Calculated properties

OFR2 gives Sb substituting for As (9-fold site) in ScRh6As4 [P-6m2] (1 in 12) (remark: doubtful: it includes the strain energy of another functional's geometry) a substitution energy of 0.43 eV.
r²SCAN gives a (110) slab of Al4Mo [I4/m] (9.3 Å thick film) a surface energy γ of 1.74 J/m².
GGA-PBEsol predicts that PbZrO4 [I4_1/a] has a volume per atom of 12.1 Å³/atom.
HSE12s predicts that SnKFBr2 [P2_1/m] has a calculated smallest direct gap of 3.837 eV.
GGA-PBEsol gives a neutral beryllium vacancy (14-fold site) in MoBe12 [I4/mmm] (Mo-rich environment, 52 atoms per supercell) a formation energy E_f of 1.35 eV.
HSE06 gives a neutral H interstitial in Al4GeSiO10 [Amm2] (48-atom cell, from the pure elements) (remark: doubtful: it includes the strain energy of another functional's geometry) a formation energy E_f of 3.00 eV.
r²SCAN predicts that NaGeP [P6_3mc] has a volume per atom of 21.6 Å³/atom.
LDA predicts that LaNi2Pt2Ga6 [Amm2] (remark: doubtful: it includes the strain energy of another functional's geometry) has a mixing enthalpy with respect to P-6m2 LaPt4Ga6 and P-6m2 LaNi4Ga6 of -3.080 meV/atom.
HSE06 predicts that Ge2SnTe4 [C2/m] has a density of electronic states g(E) within roughly 0.2 eV on either side of the Fermi level of 0.340 states/eV per atom.
r2SCAN+SOC predicts that F substituting for C (next to 6 Zr) in HfZr3Al2C2 [P3m1] (1 in 8) has a density of electronic states g(E) within roughly 0.4 eV on either side of the Fermi level of 0.385 states/eV per atom.
PBEsol+SOC predicts that a (100) slab of Ni8Pt [I4/mmm] (3.7 Å thick film) has a surface energy γ of 2.52 J/m².
r2SCAN+rVV10 gives Ga2Cu3Mg [P6_3/mmc] a density of electronic states g(E) within roughly 0.4 eV on either side of the Fermi level of 0.274 states/eV per atom.
HSE06 predicts that sulfur incorporated on the oxygen sublattice (site 3 of 6) in V3BaO8 [P2_1/m] (substituted fraction x = 1/32) (remark: doubtful) has a calculated widest band gap in the vicinity of the Fermi level of 2.747 eV.
GGA-PBEsol predicts that indium incorporated on the tin sublattice in SnAg2SrS3Se [P1] (substituted fraction x = 1/4) has a substitution energy of -0.40 eV.
r2SCAN-L gives potassium incorporated on the calcium sublattice in TaCaBa2O6 [C2/m] (substituted fraction x = 1/4) a density of electronic states g(E) within roughly 0.4 eV on either side of the Fermi level of 0.982 states/eV per atom.
GGA-PBEsol predicts that a neutral scandium-on-bismuth antisite defect in BiSc4Se3 [Pmmm] (32-site supercell) has a density of electronic states g(E) within roughly 0.4 eV on either side of the Fermi level of 0.674 states/eV per atom.